Simulation summary

DFT-LDA predicts that the (100) HfMoN surface [P4/nmm] (9.5 Å film) (remark: doubtful: it includes the strain energy of another functional's geometry) has a surface formation energy of 3.4 J m-2.
SG4 predicts that the (10-10) Sc2ZrAl6 surface [P6/mmm] (13.3 Å film) (remark: doubtful: it includes the strain energy of another functional's geometry) has a surface formation energy of 1.5 J m-2.
HSE06 hybrid DFT predicts that the (001) Ba3Sr surface [Cmcm] (3.4 Å film) (remark: doubtful: it includes the strain energy of another functional's geometry) has a surface formation energy of 0.3 J m-2.
HISS gives the (11-20) Li4SrAs2 surface [R-3m] (10.9 Å film) (remark: doubtful: it includes the strain energy of another functional's geometry) a surface formation energy of 0.8 J m-2.
EAM (force field) predicts that the (110) surface of Co3Ni2Al5 [P4/mmm] (8.0 Å film) has a surface formation energy of 2.5 J m-2.
SevenNet-0 (machine-learned potential) gives the (010) Cu2I3 surface [Cc] (6.1 Å film) a surface formation energy of 0.1 J m-2.
PET-OMAD-S (machine-learned potential) predicts that the (010) Hf3WC4 surface [C2/m] (4.8 Å film) has a surface formation energy of 3.5 J m-2.
BLYP predicts that the (10-10) Y3IrNi2Al3 surface [P-62m] (12.1 Å film) (remark: doubtful: it includes the strain energy of another functional's geometry) has a surface formation energy of 1.3 J m-2.